Simulation summary

With DFT-LDA, we obtain for zinc-blende CdTe (F-43m) a maximum zone-centre phonon frequency ω_max of the modelled cell of 155.4 1/cm.

Calculations on CuAu-ordered AlGaN2 with GGA-PBE yield a maximum zone-centre phonon frequency ω_max of the modelled cell of 687.9 1/cm and an E_mix (ref. AlN and GaN, both F-43m) of 2.258 meV atom⁻¹.

Calculations on monoclinic Te2Se (#5) with PBE+D3(BJ) yield a maximum zone-centre phonon frequency ω_max of the modelled cell of 168.2 1/cm and a ΔH_mix from the P3121 end members Te and Se of -22.56 meV atom⁻¹.

Calculations on Si4GeC3 (P-43m) with PET-MAD-S 1.6 (machine-learned potential) yield a maximum zone-centre phonon frequency ω_max of the modelled cell of 703.9 1/cm and an E_mix (ref. SiGe and SiC, both F-43m) of 417.4 meV atom⁻¹.

Calculations on cubic Sr3AsBr3 (#221) with GGA-PBEsol yield a maximum zone-centre phonon frequency ω_max of the modelled cell of 150.8 1/cm, a Poisson's ratio (Voigt–Reuss–Hill average) of 0.243, a longitudinal sound speed in the polycrystalline material of 3.825 km/s, a S-wave velocity of the polycrystalline material of 2.229 km/s and a Debye temperature from elastic constants of 227.9 K.

With EAM (force field), we obtain for AgW3 (Fm-3m) a maximum zone-centre phonon frequency ω_max of the modelled cell of 193.9 1/cm.

With MACE-MPA-0 (machine-learned potential), we obtain for cubic Zr3TaC4 (#221) a maximum zone-centre phonon frequency ω_max of the modelled cell of 581.7 1/cm and an E_mix (ref. TaC and ZrC, both Fm-3m) of -6.795 meV atom⁻¹.

With PET-OMAD-S (machine-learned potential), we obtain for a 2D sheet of Ge4SeS3 a maximum zone-centre phonon frequency ω_max of the modelled cell of 321.2 1/cm and an E_mix (reference: GeSe and GeS sheets of the same type) of 5.169 meV atom⁻¹.